r2SCAN run on amorphous InGaZnO4 of low density (4.75 g/cm³), Zn atom (bonded to 4 O; 3.58 Å from the defect) (the lower in coupling of 2 such) at interstitial H (charge -1; as H on metal; nearest metals Ga at 1.7 Å, In at 2.0 Å, In at 2.4 Å, In at 3.2 Å and Ga at 3.4 Å) (remark: such values missed their lab check; a learned potential made the glass; usually not the lowest form at this charge) finished: quadrupole coupling C_Q of ⁶⁷Zn = 17.4 MHz, field-gradient asymmetry η = 0.42
r2SCAN+rVV10 run on anatase cell of 8 TiO2 units with 2 Al and 1 Mo occupying Ti positions, lowest-energy configuration found, zero stress, space group Cm, ideal anatase axes with a ≤ b (remark: this method missed its lab check) finished: soft-mode frequency along a = 207 cm-1, soft-mode frequency along b = 154 cm-1, soft-mode frequency along c = 260 cm-1, soft-mode share of the ionic permittivity along a = 0.16, soft-mode share of the ionic permittivity along b = 0.12, soft-mode share of the ionic permittivity along c = 0.20
LAK on r2SCAN geometries run on a-In–Ga–Zn–O with cation ratio In:Ga:Zn = 1:4:1, In atom (bonded to 5 O at 2.04 to 2.22 Å), quenched, defect-free, sample ID 2 (remark: such values missed their lab check, which had only other elements; a learned potential made the glass) finished: quadrupole coupling C_Q of ¹¹⁵In = -258 MHz
rev-vdW-DF2 run on the reaction CH2NH2* → CHNH2* + H* on Si-terminated TaSi2(10-12) (remark: this method missed its lab check) finished: activation barrier from the adsorbed reactant = 1.23 eV
r2SCAN-D4//ωB97X-D3(BJ) run on gas-phase ion-pair formation e⁻ + PMe2Ph → PMePh⁺ + CH3⁻ + e⁻ (remark: not checked against measurements) finished: thermochemical threshold energy at 0 K = 10.05 eV
ωB97M-V//ωB97X-D3(BJ) run on the gas-phase dissociation InCp⁺ → In⁺ + Cp (remark: not checked against measurements) finished: dissociation energy at 0 K = 1.11 eV
r2SCAN+rVV10 run on tetragonal (P42/nmc) Hf0.5Zr0.5O2 with Y on 6.25% of the cation sites and Ta on 6.25% of the cation sites, clamped to the polar phase's (001) plane at 0% biaxial strain, in its own lowest orientation, one quasi-random Hf14Zr14Y2Ta2O64 cell finished: effective coordination number of Y = 7.6, mean bond length of Y = 2.306 Å, effective coordination number of Hf = 6.3, mean bond length of Hf = 2.125 Å, effective coordination number of Zr = 6.6, mean bond length of Zr = 2.149 Å
TASK on r2SCAN geometries run on InAs:Sn (F-43m, N_Sn = 2.8×10²⁰ cm⁻³, 1.56% of In sites), without spin-orbit coupling, r2SCAN+rVV10 cell size and shape kept as before doping, periodically spaced neutral dopants (remark: not checked against measurements) finished: dopant scattering potential for electrons (rms matrix element times cell volume, between states 0.45 Å⁻¹ apart and 1.25 eV from the band edge) = 200 eV Å³
HSE06 run on N dopant at the O site of amorphous In-Ga-O with cation ratio In:Ga = 1:1, at an O position whose bonds measured 1.88 and 1.93 Å to Ga and 2.17 Å to In before the defect was introduced (remark: a learned potential made the glass; not checked against measurements, and a related check on crystals missed; a single hole may be bound too weakly; one site in one model) finished: effective correlation energy U = -0.47 eV
rev-vdW-DF2 run on SiH3 adlayer on Si-terminated Mo5Si3(110), cell cross-section 1.01 nm^2 (remark: not checked against measurements) finished: mean formation energy per adsorbate (1.0 per nm², against SiH4(g) and H2(g)) = -1.31 eV, mean formation energy per adsorbate (2.0 per nm², against SiH4(g) and H2(g)) = -1.27 eV, mean formation energy per adsorbate (3.0 per nm², against SiH4(g) and H2(g)) = -1.22 eV, mean formation energy per adsorbate (5.0 per nm², against SiH4(g) and H2(g)) = -0.97 eV, mean formation energy per adsorbate (6.0 per nm², against SiH4(g) and H2(g)) = -0.90 eV, mean formation energy per adsorbate (7.0 per nm², against SiH4(g) and H2(g)) = -0.77 eV
ωB97M-V//PBE0-D3(BJ) in PySCF run on gas-phase reaction SbH2Et → SbH + C2H6 (remark: not checked against measurements) finished: reaction enthalpy at 298 K = 60.6 kJ/mol
r2SCAN on r2SCAN+rVV10 geometries run on borophosphosilicate glass with a 3:2:14 molar ratio of boron to phosphorus to silicon (model composition Si28B6P4O75), one CO molecule, lowest-energy site in one cell, centered 3.03 Å from the nearest atom of the pristine glass, shortest O–O contact 2.83 Å (remark: not checked against measurements; the glass is a bond-switching model) finished: solution energy (from the free gas, negative if bound) = -0.05 eV
scalar-relativistic r2SCAN run on an isolated pair of neutral Na and Te atoms, lowest electronic state found, positive if the Te end is positive finished: dipole moment (0.7 Å apart) = 0.85 D, dipole moment (0.8 Å apart) = -0.44 D, dipole moment (0.9 Å apart) = -0.83 D, dipole moment (1 Å apart) = -1.45 D, dipole moment (1.1 Å apart) = -1.96 D, dipole moment (1.2 Å apart) = -2.39 D
r2SCAN+rVV10 run on gaseous 1-dimethylamino-2-propanol (Hdmap), C atom (bonded to 3 H and C), isolated molecule finished: bond length C-H = 1.09 Å, bond length C-C = 1.51 Å
r2SCAN + Landauer transport run on the asymmetric 61.9° grain boundary (1 -5 5)/(-7 -1 1) (Σ17) in L12 Al3Sc (remark: this method missed its lab check on pure metals' clean boundaries; may depend on the cell's size; a form of nearly equal energy has another resistance) finished: specific resistance = 1.77 fΩ m², mean electron reflection probability (incident from the (1 -5 5) grain) = 49.8 %, mean electron reflection probability (incident from the (-7 -1 1) grain) = 50.6 %, Landauer conductance per area = 0.2843 ×10¹⁵ S/m²
rev-vdW-DF2 run on *OC(O)C(O)O → *OC(O)CO + *O over Cu(111) finished: C-O distance in the transition state (breaking bond) = 2.17 Å, magnitude of the transition state's imaginary frequency (rigid slab) = 102 cm-1, net Bader charge on the adsorbate in the transition state = -1.47 e, zero-point correction to the forward barrier = -0.07 eV
RPBE//r2SCAN+rVV10 run on Al(111) whose terrace holds 8.2 F atoms per nm², etch step *AlF + *F → AlF2(g) (the Al is an adatom, and takes F from the terrace), 1.10 nm^2 surface supercell (remark: not checked against measurements; other bonds change too; the open-shell product is less sure) finished: desorption energy of the gaseous product = 2.16 eV, desorption energy of the gaseous product (from its lowest adsorbed form found) = 1.14 eV
ωB97X-D3(BJ) run on gaseous Mo(CO)(NO)⁻, singlet, anion of: carbonyl(nitrosyl)molybdenum finished: zero-point energy = 0.414 eV, lowest harmonic wavenumber = 97 cm-1, highest harmonic wavenumber = 1926 cm-1
r2SCAN-D4//ωB97X-D3(BJ) run on gas-phase dissociation ZnMe(OiPr) → Zn(OiPr) + CH3 (remark: not checked against measurements) finished: bond dissociation energy at 0 K = 2.99 eV
r2SCAN-D4//ωB97X-D3(BJ) run on gas-phase dissociative ionization e⁻ + SiH2(SMe2) → SiH(SMe2) + H⁺ + 2 e⁻ (remark: not checked against measurements) finished: thermochemical threshold energy at 0 K = 16.70 eV
r2SCAN run on a-In–Ga–Zn–O with cation ratio In:Ga:Zn = 2:1:1, Ga atom (bonded to 4 O; 3.46 Å from the defect) at interstitial H (charge -1; as H on metal; nearest metals Zn at 1.5 Å, Ga at 2.1 Å, In at 2.6 Å, In at 3.2 Å and Ga at 3.5 Å) (remark: not checked against measurements; a learned potential made the glass; usually not the lowest form at this charge; without the cell's charged background, about 0.2 eV higher per unit of positive charge; with the core hole its sign may differ) finished: initial-state Ga 1s binding-energy shift (relative to its element's mean in the defect-free film) = 0.07 eV, initial-state Ga 1s binding-energy shift (relative to the same atom without the defect) = -0.02 eV
r2SCAN+rVV10 run on ruthenium (0001) surface with an ordered (2×2) oxygen adlayer in hcp hollows at 1/4 monolayer coverage, reaction RuO4 → RuO3* + O*, simulation cell cross-section 1.01 nm² (remark: this method missed its lab check on barriers) finished: transition-state energy (relative to the separated reactants) = -3.51 eV
CCSD(T)//ωB97X-D3(BJ) run on SiH2 + NCO dissociation channel of the isolated SiH2(NCO) molecule (remark: not checked against measurements) finished: bond dissociation energy at 0 K = 3.96 eV
one-shot HSE06 on r2SCAN+rVV10 orbitals and geometries run on c-CeO2(110) (fluorite, Fm-3m, free-standing slab, 8 cation layers), NH-for-O exchange at a coverage of 2 per 42 Å² on each surface (remark: not checked against measurements; sensitive to the arrangement of H; the k-mesh can miss a band edge) finished: ionisation energy (mean of both faces) = 4.79 eV
RPBE on rescaled r2SCAN geometries run on tetragonal MoSi2 (space group I4/mmm), freestanding NW (wire axis ∥ [110], D = 1.26 nm), 42-atom Mo14Si28 repeat unit (remark: this method missed its lab check on elements' work functions) finished: work function = 4.22 eV
HSE06 run on Pt7Cu (space group Fm-3m) (remark: not checked against measurements; this method has a lower state, which isn't used) finished: product ρλ of resistivity and mean free path (constant mean free path) = 5.58 ×10⁻¹⁶ Ω m²
r2SCAN run on A-type La2O3, Se(O), substitutional site 1a, first coordination shell 6 × La and 6 × O, average site-to-neighbour distance 2.94 Å (remark: this charge state isn't settled) finished: distance from the Se atom to its nearest neighbour, O (charge +6) = 1.72 Å, displacement of the Se atom from the lattice site (charge +6) = 0.15 Å, distance from the Se atom to its nearest neighbour, O (charge +2) = 1.87 Å, displacement of the Se atom from the lattice site (charge +2) = 0.03 Å
ωB97X-D3(BJ) run on addition RuO4(g) + H2O(g) → RuO3(OH)2(g) finished: Hirshfeld charge on the Ru in the first reactant = 1.07 e, H-O distance (reacting bond in the second reactant) = 0.96 Å, H-O Mayer bond order (reacting bond in the second reactant) = 1.00
r2SCAN run on a-In–Ga–Zn–O with cation ratio In:Ga:Zn = 5:1:6, H atom (of a hydroxyl; nearest O at 0.968 and 2.79 Å; its O has Zn at 2.09 Å (which has 4 O), In at 2.32 Å (6 O), In at 2.39 Å (5 O)) at interstitial H (charge +1; as a hydroxyl; nearest metals Zn at 2.6 Å, In at 2.7 Å, In at 2.7 Å, In at 2.9 Å and Zn at 2.9 Å) (remark: such values missed their lab check, which had only other elements; a learned potential made the glass) finished: quadrupole coupling C_Q of ²H = 0.304 MHz, field-gradient asymmetry η = 0.03
HSE06 on r2SCAN geometries run on a-In–Ga–Zn–O with cation ratio In:Ga:Zn = 2:1:2, O atom (bonded to 1 In, 1 Ga and 1 Zn; 2.64 Å from the defect) at an O vacancy holding one H (charge -1; as H on metal; the missing O was bonded to 2 Ga and 1 Zn; nearest metals Zn at 1.7 Å, Ga at 1.8 Å, Ga at 2.6 Å, Zn at 2.9 Å and In at 3.2 Å) (remark: such values missed their lab check; a learned potential made the glass; it may ionize in a larger cell; metals trap two of the electrons, and in HSE06 such forms are almost never as stable as charge +1; includes a lasting rearrangement of the glass) finished: quadrupole coupling C_Q of ¹⁷O = 5.11 MHz
B3LYP-D4/C-PCM run on second transition state in the aqueous cleavage of the Ti-N bond of Ti(OH)3-NHTi(OH)3 (a cluster model of the oxidised surface of a nitride of Ti) by HCl, 3 further explicit waters, etchant at 1 mol/L, its parts already together, a path on which the metal first binds the new group; at this point: Ti-N breaks finished: Ti-N distance (bond to the leaving group) = 3.138 Å, magnitude of the imaginary frequency = 67 cm-1
transition-state theory on r2SCAN+rVV10 run on non-crystalline SiO2 with 4.1 surface OH groups per square nanometer, reaction O-H* + Mo(cht)(CO)3 → O-Mo(CO)3(cht·H)* (Mo(cht)(CO)3 = tricarbonyl(cycloheptatriene)molybdenum) at a full inhibitor layer of butylphosphonic acid (bound by BuPO3H2 + OH* → PC4H10O3* + H2O; 3.4 per nm²), 10 Pa gas pressure, 1.45 nm² cell (remark: not checked against measurements; an unconfirmed saddle; one patch of a glass that a learned potential made; the product can fall back, so it assumes a further step that takes 1 s; the slab has a lower form; with estimated vibrations) finished: log10 of the net rate per site in s⁻¹, ignoring competing reactions (150 °C) = -28.3, log10 of the net rate per site in s⁻¹, ignoring competing reactions (250 °C) = -25.6, log10 of the net rate per site in s⁻¹, ignoring competing reactions (350 °C) = -23.8